DFT results

GaPtZr [P6̄2c] was studied in r²SCAN, where its a-axis resistivity at room temperature equals 490 μΩ·cm and its c-axis resistivity at room temperature equals 78 μΩ·cm.